First-principles data

Compound  Space group  Theory  Result  experiment
MnHfF6  No. 225  MGGAC  maximum atom-resolved spin moment 4.676 Bohr magnetons  -
barium sulphide  No. 194  evGW0@PBEsol  computed minimum direct band gap 3.603 eV  BaS (phase not stated): smallest direct gap 3.94 eV (2 K, at X)